r2SCAN meta-GGA predicts that solute Nb atoms in iridium monosilicide (IrSi) [Pnma, no. 62] (rich limits from the elemental reference phases or the onset of spontaneous vacancy formation, neglecting secondary compound phases) (remark: not checked against measurements) has an equilibrium E_a for interstitial diffusion from the ground-state site, Ir-rich of 3.88 eV and an equilibrium E_a for interstitial diffusion from the ground-state site, Si-rich of 4.43 eV.
optB86b-vdW on r²SCAN geometries gives solute Mg atoms in tantalum monocarbide (TaC) [Fm-3m, no. 225] (rich limits from the elemental reference phases or the onset of spontaneous vacancy formation, neglecting secondary compound phases) (remark: not checked against measurements) an equilibrium E_a for interstitial diffusion from the ground-state site, Ta-rich of 10.76 eV and an equilibrium E_a for interstitial diffusion from the ground-state site, C-rich of 11.35 eV.
RPBE on r²SCAN geometries gives dissolved Be in MoSi2 [I4/mmm] (rich limits set by the pure elements or spontaneous vacancies, ignoring other compounds) (remark: not checked against measurements; may not be converged with the cell's size; this route is in doubt) an equilibrium E_a for interstitial diffusion from the ground-state site, Mo-rich of 5.03 eV and an equilibrium E_a for interstitial diffusion from the ground-state site, Si-rich of 4.34 eV.
RPBE on r²SCAN geometries gives solute Ta atoms in titanium diboride (TiB2) [P6/mmm, no. 191] (rich limits from the elemental reference phases or the onset of spontaneous vacancy formation, neglecting secondary compound phases) (remark: not checked against measurements; may not be converged with the cell's size; this route is in doubt) an equilibrium E_a for interstitial diffusion from the ground-state site, Ti-rich of 14.05 eV and an equilibrium E_a for interstitial diffusion from the ground-state site, B-rich of 17.15 eV.
optB86b-vdW on r²SCAN geometries gives solute Nb atoms in tungsten semicarbide (W2C) [P-31m, no. 162] (rich limits from the elemental reference phases or the onset of spontaneous vacancy formation, neglecting secondary compound phases) (remark: not checked against measurements) an equilibrium E_a for interstitial diffusion from the ground-state site, W-rich of 7.81 eV and an equilibrium E_a for interstitial diffusion from the ground-state site, C-rich of 7.88 eV.
PBEsol on r²SCAN geometries gives solute Na atoms in dipalladium silicide (Pd2Si) [P-62m, no. 189] (rich limits from the elemental reference phases or the onset of spontaneous vacancy formation, neglecting secondary compound phases) (remark: not checked against measurements) an equilibrium E_a for interstitial diffusion from the ground-state site, Pd-rich of 4.04 eV and an equilibrium E_a for interstitial diffusion from the ground-state site, Si-rich of 4.20 eV.
PBEsol on r²SCAN geometries predicts that solute Cd atoms in cobalt disilicide (CoSi2) [Fm-3m, no. 225] (rich limits from the elemental reference phases or the onset of spontaneous vacancy formation, neglecting secondary compound phases) (remark: not checked against measurements) has an equilibrium E_a for interstitial diffusion from the ground-state site, Co-rich of 4.08 eV and an equilibrium E_a for interstitial diffusion from the ground-state site, Si-rich of 3.68 eV.
PBEsol on r²SCAN geometries predicts that solute Mn atoms in niobium disilicide (NbSi2) [P6222, no. 180] (rich limits from the elemental reference phases or the onset of spontaneous vacancy formation, neglecting secondary compound phases) (remark: not checked against measurements) has an equilibrium E_a for interstitial diffusion from the ground-state site, Nb-rich of 3.02 eV and an equilibrium E_a for interstitial diffusion from the ground-state site, Si-rich of 4.29 eV.
RPBE on r²SCAN geometries predicts that solute Si atoms in vanadium mononitride (VN) [P-6m2, no. 187] (rich limits from the elemental reference phases or the onset of spontaneous vacancy formation, neglecting secondary compound phases) (remark: not checked against measurements) has an equilibrium E_a for interstitial diffusion from the ground-state site, V-rich of 6.40 eV and an equilibrium E_a for interstitial diffusion from the ground-state site, N-rich of 8.35 eV.
optB86b-vdW on r²SCAN geometries predicts that solute Fe atoms in titanium disilicide (TiSi2) [Cmcm, no. 63] (rich limits from the elemental reference phases or the onset of spontaneous vacancy formation, neglecting secondary compound phases) (remark: not checked against measurements; this route is in doubt) has an equilibrium E_a for interstitial diffusion from the ground-state site, Ti-rich of 3.83 eV and an equilibrium E_a for interstitial diffusion from the ground-state site, Si-rich of 3.64 eV.
PBEsol on r²SCAN geometries gives solute Li atoms in tantalum mononitride (TaN) [P-6m2, no. 187] (rich limits from the elemental reference phases or the onset of spontaneous vacancy formation, neglecting secondary compound phases) (remark: not checked against measurements; a structure wasn't relaxed in its final electronic state) an equilibrium E_a for interstitial diffusion from the ground-state site, Ta-rich of 6.33 eV and an equilibrium E_a for interstitial diffusion from the ground-state site, N-rich of 9.00 eV.
RPBE on r²SCAN geometries gives solute Nb atoms in trinickel silicide (Ni3Si) [Pm-3m, no. 221] (rich limits from the elemental reference phases or the onset of spontaneous vacancy formation, neglecting secondary compound phases) (remark: not checked against measurements; a lower, disordered structure isn't counted; this route is in doubt) an equilibrium E_a for interstitial diffusion from the ground-state site, Ni-rich of 6.08 eV and an equilibrium E_a for interstitial diffusion from the ground-state site, Si-rich of 4.85 eV.
r2SCAN meta-GGA predicts that solute Rh atoms in niobium mononitride (NbN) [P-6m2, no. 187] (rich limits from the elemental reference phases or the onset of spontaneous vacancy formation, neglecting secondary compound phases) (remark: not checked against measurements) has an equilibrium E_a for interstitial diffusion from the ground-state site, Nb-rich of 8.34 eV and an equilibrium E_a for interstitial diffusion from the ground-state site, N-rich of 11.00 eV.
RPBE on r²SCAN geometries gives dissolved V in WC [P-6m2] (rich limits set by the pure elements or spontaneous vacancies, ignoring other compounds) (remark: not checked against measurements) an equilibrium E_a for interstitial diffusion from the ground-state site, W-rich of 10.32 eV and an equilibrium E_a for interstitial diffusion from the ground-state site, C-rich of 10.73 eV.
r2SCAN meta-GGA predicts that solute In atoms in titanium monosilicide (TiSi) [Pnma, no. 62] (rich limits from the elemental reference phases or the onset of spontaneous vacancy formation, neglecting secondary compound phases) (remark: not checked against measurements) has an equilibrium E_a for interstitial diffusion from the ground-state site, Ti-rich of 7.44 eV and an equilibrium E_a for interstitial diffusion from the ground-state site, Si-rich of 5.83 eV.
RPBE on r²SCAN geometries gives solute Li atoms in ditantalum carbide (Ta2C) [P-3m1, no. 164] (rich limits from the elemental reference phases or the onset of spontaneous vacancy formation, neglecting secondary compound phases) (remark: not checked against measurements) an equilibrium E_a for interstitial diffusion from the ground-state site, Ta-rich of 3.27 eV and an equilibrium E_a for interstitial diffusion from the ground-state site, C-rich of 4.26 eV.
optB86b-vdW on r²SCAN geometries predicts that dissolved Be in WN [Pm-3m] (rich limits set by the pure elements or spontaneous vacancies, ignoring other compounds) (remark: not checked against measurements) has an equilibrium E_a for interstitial diffusion from the ground-state site, W-rich of 5.90 eV and an equilibrium E_a for interstitial diffusion from the ground-state site, N-rich of 5.90 eV.
optB86b-vdW on r²SCAN geometries gives dissolved Ga in IrO2 [P42/mnm] (rich limits set by the pure elements or spontaneous vacancies, ignoring other compounds) (remark: not checked against measurements) an equilibrium E_a for interstitial diffusion from the ground-state site, Ir-rich of 5.21 eV and an equilibrium E_a for interstitial diffusion from the ground-state site, O-rich of 8.05 eV.
RPBE on r²SCAN geometries gives solute Ti atoms in zirconium disilicide (ZrSi2) [Cmcm, no. 63] (rich limits from the elemental reference phases or the onset of spontaneous vacancy formation, neglecting secondary compound phases) (remark: not checked against measurements) an equilibrium E_a for interstitial diffusion from the ground-state site, Zr-rich of 3.66 eV and an equilibrium E_a for interstitial diffusion from the ground-state site, Si-rich of 4.78 eV.
r2SCAN meta-GGA gives solute Sb atoms in dititanium nitride (Ti2N) [P42/mnm, no. 136] (rich limits from the elemental reference phases or the onset of spontaneous vacancy formation, neglecting secondary compound phases) (remark: not checked against measurements) an equilibrium E_a for interstitial diffusion from the ground-state site, Ti-rich of 2.16 eV and an equilibrium E_a for interstitial diffusion from the ground-state site, N-rich of 4.37 eV.
optB86b-vdW on r²SCAN geometries gives solute Nb atoms in tungsten silicide (WSi2) [I4/mmm, no. 139] (rich limits from the elemental reference phases or the onset of spontaneous vacancy formation, neglecting secondary compound phases) (remark: not checked against measurements; may not be converged with the cell's size; this route is in doubt) an equilibrium E_a for interstitial diffusion from the ground-state site, W-rich of 9.67 eV and an equilibrium E_a for interstitial diffusion from the ground-state site, Si-rich of 10.59 eV.
PBEsol on r²SCAN geometries gives dissolved Au in RhSi [Pnma] (rich limits set by the pure elements or spontaneous vacancies, ignoring other compounds) (remark: not checked against measurements) an equilibrium E_a for interstitial diffusion from the ground-state site, Rh-rich of 3.10 eV and an equilibrium E_a for interstitial diffusion from the ground-state site, Si-rich of 4.77 eV.
r2SCAN meta-GGA gives solute Au atoms in divanadium nitride (V2N) [P-31m, no. 162] (rich limits from the elemental reference phases or the onset of spontaneous vacancy formation, neglecting secondary compound phases) (remark: not checked against measurements) an equilibrium E_a for interstitial diffusion from the ground-state site, V-rich of 4.12 eV and an equilibrium E_a for interstitial diffusion from the ground-state site, N-rich of 5.76 eV.
PBEsol on r²SCAN geometries gives dissolved Cd in MoN [Pnma] (rich limits set by the pure elements or spontaneous vacancies, ignoring other compounds) (remark: not checked against measurements; the perfect host can distort, which makes this less sure; this route is in doubt) an equilibrium E_a for interstitial diffusion from the ground-state site, Mo-rich of 10.45 eV and an equilibrium E_a for interstitial diffusion from the ground-state site, N-rich of 11.52 eV.
RPBE on r²SCAN geometries predicts that solute K atoms in Ta4N5 [I4/m, no. 87] (rich limits from the elemental reference phases or the onset of spontaneous vacancy formation, neglecting secondary compound phases) (remark: not checked against measurements) has an equilibrium E_a for interstitial diffusion from the ground-state site, Ta-rich of 5.01 eV and an equilibrium E_a for interstitial diffusion from the ground-state site, N-rich of 6.16 eV.
RPBE on r²SCAN geometries gives dissolved Mo in RuSi [Pm-3m] (rich limits set by the pure elements or spontaneous vacancies, ignoring other compounds) (remark: not checked against measurements; this route is in doubt) an equilibrium E_a for interstitial diffusion from the ground-state site, Ru-rich of 8.31 eV and an equilibrium E_a for interstitial diffusion from the ground-state site, Si-rich of 8.78 eV.
PBEsol on r²SCAN geometries predicts that solute Ir atoms in titanium mononitride (TiN) [Fm-3m, no. 225] (rich limits from the elemental reference phases or the onset of spontaneous vacancy formation, neglecting secondary compound phases) (remark: not checked against measurements) has an equilibrium E_a for interstitial diffusion from the ground-state site, Ti-rich of 6.36 eV and an equilibrium E_a for interstitial diffusion from the ground-state site, N-rich of 8.54 eV.
RPBE on r²SCAN geometries gives dissolved Pd in Ta [P42/mnm] (remark: the same calculation in r2SCAN missed its lab check) an equilibrium activation enthalpy of interstitial diffusion, with its most stable site as the zero of energy of 4.32 eV.
r2SCAN meta-GGA predicts that solute Sn atoms in nickel disilicide (NiSi2) [Fm-3m, no. 225] (rich limits from the elemental reference phases or the onset of spontaneous vacancy formation, neglecting secondary compound phases) (remark: not checked against measurements) has an equilibrium E_a for interstitial diffusion from the ground-state site, Ni-rich of 6.68 eV and an equilibrium E_a for interstitial diffusion from the ground-state site, Si-rich of 6.52 eV.
r2SCAN meta-GGA predicts that solute Ag atoms in wolfram (W) [Pm-3n, no. 223] (remark: this method missed its lab check) has an equilibrium activation enthalpy of interstitial diffusion, with its most stable site as the zero of energy of 7.86 eV.